{"compound": "trigonal WTiC₂(101̄0) surface", "space_group": "P31m", "system": "5.9 Å film", "method": "HSE06", "work function [eV]": 5.23}
{"compound": "cubic Pd₆Ag₂B", "space_group": "Fm3̄m", "system": "neutral Ag vacancy defect (Vac_Ag), 36-atom cell", "method": "PBEsol", "remark": "doubtful", "density of states within about 0.4 eV of the Fermi level [states/eV per atom]": 0.638}
{"compound": "orthorhombic Sc₆Ru₅Sn(001) surface", "space_group": "Immm", "system": "20.3 Å film", "method": "HSEsol", "theoretical band gap [eV]": 0.00}
{"compound": "monoclinic WMo₃P₆SbAs", "space_group": "Cm", "method": "PBEsol", "density of states within about 0.4 eV of the Fermi level [states/eV per atom]": 0.217, "shear modulus (Hill average) [GPa]": 120.3, "Young's modulus (Hill average) [GPa]": 294.6, "highest zone-centre vibration of the computed cell [cm⁻¹]": 492.8, "energy of mixing from WMo3P6As2 and WMo3P6Sb2 in the Cm structure [meV/atom]": 2.555, "Poisson's ratio (Hill average)": 0.224}
{"compound": "monoclinic Pt₈PdAl₂", "space_group": "C2/m", "method": "PET-MAD-S 1.6 (machine-learned potential)", "energy of formation [eV per atom]": -0.50}
{"compound": "tetradymite-type Sb₂SeTe₂", "system": "Fe incorporated on the Sb sublattice (Fe_Sb), 1 in 14", "method": "r²SCAN+rVV10", "lattice constant a [Å]": 4.178, "lattice constant c [Å]": 30.31, "mean distance from the doped site to its 6 nearest neighbours [Å]": 2.737, "change in volume per atom [%]": -1.342}
{"compound": "trigonal In₂Al₂As₃Sb", "space_group": "P3m1", "system": "Bi incorporated on the Sb sublattice (Bi_Sb), 1 in 4", "method": "r2SCAN", "lattice constant a [Å]": 4.252, "lattice constant c [Å]": 13.99, "mean distance from the doped site to its 4 nearest neighbours [Å]": 2.730, "change in volume per atom [%]": 0.556}
{"compound": "triclinic RbMnO₂", "space_group": "P1̄", "system": "neutral O vacancy defect (Vac_O) (site 6 of 6), 24-atom cell", "method": "LDA+U", "remark": "not the ground state; doubtful: a missing or small moment may come from starting with too little spin, or none", "net spin moment of the cell [μB]": 24, "largest spin moment on one atom [μB]": 4.358}
{"compound": "TlInF3", "space_group": "C2/m", "method": "PBEsol", "mean electron mass [electron masses]": 0.51}
{"compound": "tetragonal Zr₃Pd₅", "space_group": "P4/mmm", "method": "PET-MAD-S 1.6 (machine-learned potential)", "elastic constant C11 [GPa]": 157.4, "elastic constant C12 [GPa]": 161.4, "elastic constant C13 [GPa]": 91.73, "elastic constant C33 [GPa]": 226.5, "elastic constant C44 [GPa]": 51.47}
{"compound": "Cu6SnO8", "space_group": "Fm-3m", "method": "HSE06", "density of states within about 0.4 eV of the Fermi level [states/eV per atom]": 0.303}
{"compound": "purple plague (AuAl₂)", "space_group": "Fm3̄m", "system": "Fe incorporated on the Al sublattice (Fe_Al), 1 in 16", "method": "r2SCAN", "density of states within about 0.4 eV of the Fermi level [states/eV per atom]": 0.324, "spin polarisation near the Fermi level [%]": -5.77, "net spin moment of the cell [μB]": 2.984, "largest spin moment on one atom [μB]": 3.325}
{"compound": "tetragonal Hf₄TiC₅", "space_group": "I4/m", "system": "Ta incorporated on the Ti sublattice (Ta_Ti), 1 in 4", "method": "HSE06", "substitution energy [eV]": -0.36}
{"compound": "tetragonal Sc₄IrBi₂", "space_group": "I4/mcm", "method": "PBEsol", "density of states within about 0.4 eV of the Fermi level [states/eV per atom]": 0.700, "shear modulus (Hill average) [GPa]": 30.20, "Young's modulus (Hill average) [GPa]": 78.15, "elastic constant C11 [GPa]": 105.3, "elastic constant C12 [GPa]": 56.63, "elastic constant C13 [GPa]": 27.29}
{"compound": "HfTi2Te6", "system": "neutral Ti vacancy in a sheet, 36-atom cell, from the pure elements", "method": "PBEsol", "remark": "doubtful", "defect formation energy [eV]": 4.02}
{"compound": "tetragonal IrPt(001) surface", "space_group": "I4₁/amd", "system": "11.6 Å film", "method": "r2SCAN", "theoretical band gap [eV]": 0.00}
{"compound": "trigonal SnGe", "space_group": "P3m1", "system": "neutral Ge vacancy defect (Vac_Ge) (site 1 of 6), 36-atom cell", "method": "PBEsol", "mean outward shift of the defect site's first shell of neighbours [Å]": -0.484, "largest shift of a host atom [Å]": 1.890}
{"compound": "SrMgZnGe2", "space_group": "I-4m2", "system": "(100) surface, 6.6 Å film", "method": "AM05", "remark": "doubtful", "density of states within about 0.2 eV of the Fermi level [states/eV per atom]": 0.435}
{"compound": "VRh2Ga", "space_group": "P4/mmm", "system": "Ru substituting for Rh, 1 in 16", "method": "HSE06", "remark": "doubtful: the cells may differ in a second way, such as a distortion that only some of them made, so their differences needn't come from the stated change", "density of states within about 0.4 eV of the Fermi level [states/eV per atom]": 0.318}
{"compound": "hexagonal MgYTl", "space_group": "P6̄2m", "method": "PBEsol", "energy of formation [eV per atom]": -0.42}
{"compound": "orthorhombic YPd₆Zn₅", "space_group": "Cmmm", "method": "PBEsol", "density of states within about 0.4 eV of the Fermi level [states/eV per atom]": 0.293, "shear modulus (Hill average) [GPa]": 47.10, "Young's modulus (Hill average) [GPa]": 127.7, "Poisson's ratio (Hill average)": 0.355, "longitudinal speed of sound in a polycrystal [km/s]": 4.614, "transverse speed of sound in a polycrystal [km/s]": 2.185}
{"compound": "orthorhombic Ca₃Ag₂Zn(100) surface", "space_group": "Cmmm", "system": "5.1 Å film", "method": "PBEsol", "mean distance to the nearest neighbour [Å]": 2.952, "distance between the film's outermost nuclei [Å]": 3.015, "shortest distance between two atoms [Å]": 2.943}
{"compound": "trigonal BaCa₂O₃", "space_group": "P3̄m1", "method": "WC", "theoretical band gap [eV]": 2.35}
{"compound": "tetragonal SrPdAgAs₂(100) surface", "space_group": "P4/nmm", "system": "6.6 Å film", "method": "vdW-DF", "density of states within about 0.2 eV of the Fermi level [states/eV per atom]": 0.710}
{"compound": "Ba2Rh5Ge4", "space_group": "Fmmm", "system": "neutral Rh vacancy (site 1 of 3), 33-atom cell", "method": "PBEsol", "density of states within about 0.4 eV of the Fermi level [states/eV per atom]": 0.419}
{"compound": "tetragonal Ge₃Si₅", "space_group": "I4̄2m", "method": "HSE06", "theoretical widest gap near the Fermi level [eV]": 1.034, "theoretical gap between filled and empty levels [eV]": 1.034}
{"compound": "trigonal PtAgBi₂", "space_group": "P3̄m1", "method": "LDA", "theoretical band gap [eV]": 0.00}
{"compound": "ScZr4Co5", "space_group": "P4/mmm", "system": "(110) surface, 8.9 Å film", "method": "r2SCAN", "density of states within about 0.2 eV of the Fermi level [states/eV per atom]": 0.637, "spin polarisation near the Fermi level [%]": 7.54, "largest spin moment on one atom [μB]": 1.435}
{"compound": "rhombohedral CsCrTe₂", "space_group": "R3̄m", "system": "neutral Te-on-Cr antisite (Te_Cr), 28-atom cell", "method": "HISS", "theoretical widest gap near the Fermi level [eV]": 0.971, "theoretical gap between filled and empty levels [eV]": 0.000, "net spin moment of the cell [μB]": 19, "largest spin moment on one atom [μB]": 3.621}
{"compound": "4H-gallium(II) selenide", "system": "Pb incorporated on the Ga sublattice (Pb_Ga) (site 2 of 4), 1 in 24", "method": "r²SCAN+D3(BJ)", "lattice constant a [Å]": 3.782, "lattice constant c [Å]": 32.22, "mean distance from the doped site to its 4 nearest neighbours [Å]": 2.777, "change in volume per atom [%]": 1.563}
{"compound": "orthorhombic MoPt₂Si₃", "space_group": "Pmc2₁", "system": "neutral Pt vacancy defect (Vac_Pt) (10-fold site), 24-atom cell, from the pure elements", "method": "r2SCAN", "defect formation energy [eV]": 2.51}
{"compound": "monoclinic Ti₈V₄Pd₃Au", "space_group": "Cm", "method": "HSE12s", "theoretical band gap [eV]": 0.00}